Calculated properties

PBEsol run on AuCrO₂ in R3̄m, keeping the AgCrO₂ lattice finished: highest spin magnetic moment among all atomic sites = 2.797 Bohr magnetons
PBE run on MnFe₂Ni₉ in P3̄m1, under biaxial strain of +3% in the (0001) plane finished: mean atomic volume = 11.7 Å^3/atom